DFT results

Formula  Space group  Method  Remark  E_f [eV/atom]
In3Ga2As5  #123  HSE06  doubtful: it includes the strain energy of another functional's geometry  0.06
PbZn2SnTe4  #47  PET-OMat-S (machine-learned potential)  -  -0.19
K2TeCl4I2  #87  HSE06  -  -1.15
BaCa3Ni6Cu2  R3m  HSE06  -  0.00